First-principles data

AlBN₂ [#31], -0.5% biaxial strain in the (001) plane / DD-PBE0 / calculated smallest direct gap: 6.489 eV
CdMg₂Se₂Te [#36], -1% uniaxial strain along [100] / r2SCAN+D3(BJ) / calculated smallest direct gap: 2.418 eV
BaBr3 [P-1] / GW (G₀W₀@r2SCAN) / calculated smallest direct gap: 4.219 eV
Na3TeO3F3 [R3] / DFT-r2SCAN / calculated smallest direct gap: 3.418 eV
La3Au3SbP2H3 [R3], on the lattice of La3Au3SbAs2H3 / DFT-HSE06 / calculated smallest direct gap: 0.860 eV
CdPb₆Se₇ [#139] / mBEEF / calculated smallest direct gap: 0.897 eV
TaCa₂NO₃ [#63], on the lattice of Sr2TaNO3 / DFT-PBEsol / calculated smallest direct gap: 0.902 eV
cadmium cyanamide (CdCN₂) [#166], +2.4% shear strain between [11-20] and [1-100] / AK13 / calculated smallest direct gap: 4.081 eV